Calculations on vacancy-assisted silver migration in elemental ruthenium [P6_3/mmc] (substitutional on the Ru site, paired with V_Ru) with RPBE on r²SCAN geometries (remark: not checked against measurements) yield a migration energy in the (001) plane of 2.12 eV, an upper bound on the 3D migration barrier of 2.15 eV, a highest transition-state energy among the impurity hops, referenced to the ground-state impurity–vacancy complex of 1.28 eV and a solute–vacancy binding enthalpy at 0 K (positive when the pair is bound) of 0.41 eV.